Calculated properties

monoclinic MoNbAs2 (P21/m) | GGA-PBE | V/N: 17 Å3/atom
trigonal GaAlSb2 (P3m1) | PET-OMat-S (machine-learned potential) | V/N: 30 Å3/atom